[rev-vdW-DF2//r2SCAN+rVV10] a-SiO2 (4.1 OH/nm²), tetrakis(dimethylamido)hafnium adsorbed on a full inhibitor layer of butyl(dimethylamino)dimethylsilane (bound by SiMe2(nBu)(NMe2) + H* → SiC6H15* + C2H7N; 2.1 per nm²), 1.45 nm² cell (remark: not checked against measurements; one patch of a glass that a learned potential made; the slab has a lower form): molecular adsorption energy (negative if bound) = -0.79 eV